HSE06 run on zinc-blende SrO (space group F-43m) finished: computed E_gap = 3.87 eV; vs expt.: SrO (Fm-3m): band gap = 5.7 eV
MS-PBEl run on ZrNbMoN3 (space group P-3m1) finished: ΔE_f = -0.87 eV/atom
PET-OMat-S (machine-learned potential) run on V-Zn-Ga compound VZn2Ga (space group #123) finished: softest optical mode frequency at q = 0 (negative if unstable) = 147.2 cm-1
rigid-ion Morse (force field) run on magnesium zinc oxide Mg4Zn3O7 (space group #139) finished: Hill shear modulus = 105.6 GPa, isotropic Young's modulus in the Voigt–Reuss–Hill (VRH) scheme = 264.2 GPa, elastic constant C11 = 320.2 GPa, elastic constant C12 = 95.23 GPa, elastic constant C13 = 112.2 GPa, elastic constant C33 = 308.9 GPa
LDA run on scandium indium lead iodide ScInPbI6 (space group #149) finished: elastic Debye temperature θ_D = 101.1 K
r²SCAN run on MgSn3 (space group Pm-3m) finished: V/N = 25.4 A^3/atom
HSE06 run on Al2TeSe4 (space group #87), (001) biaxial strain, ε = +1% finished: computed E_gap = 2.23 eV
PET-OMAD-S (machine-learned potential) run on Mg2LuAg (space group F-43m) finished: V/N = 21.0 A^3/atom
PET-OMat-S (machine-learned potential) run on Ti-Cu-Al compound Ti3Cu2Al3 (space group #156) finished: elastic constant C44 = 41.29 GPa, Poisson's ratio (Voigt–Reuss–Hill average) = 0.303, polycrystalline longitudinal sound velocity = 5.842 km/s, transverse sound velocity v_t of the polycrystalline aggregate = 3.104 km/s, elastic Debye temperature θ_D = 410.9 K
PBEsol run on barium tungsten selenide BaWSe4 (space group #141), (001) biaxial strain, ε = -2% finished: V/N = 33.9 A^3/atom
r2SCAN+D3(BJ) run on Nb-Pd compound Nb5Pd (space group #65), (010) biaxial strain, ε = +2% finished: mean density of states in a window of roughly ±0.2 eV centred on E_F = 0.830 states/eV per atom, strain energy = 10.96 meV atom⁻¹, half-trace of the in-plane stress tensor (compression negative) = 5.008 GPa
HSE06 run on cesium cadmium oxide Cs2CdO2 (space group #139), in the Rb2CdO2 lattice finished: computed E_gap = 3.07 eV
r²SCAN run on Ti2VSn (space group P4/mmm) finished: electron-phonon resistivity at 300 K = 49.0 micro-ohm cm
r²SCAN run on MgCu2SiSe4 (space group Pmn21), +6.75% shear strain between [010] and [100] (remark: doubtful) finished: mean clamped-ion dielectric constant = 7.098, orientationally averaged refractive index in the long-wavelength limit = 2.664
r²SCAN run on NbIr3 (space group Pm-3m) finished: mean density of states in a window of roughly ±0.2 eV centred on E_F = 0.344 states/eV per atom, mean magnitude of the group velocity on the Fermi surface = 6.540 10⁵ m/s, free-carrier plasma energy averaged over all directions = 5.532 eV, (ρλ)_avg over directions = 12.77 10⁻¹⁶ Ω m²
HSE06 run on Ta-Cu-Al compound Ta2CuAl (space group #139) finished: softest optical mode frequency at q = 0 (negative if unstable) = 107.6 cm-1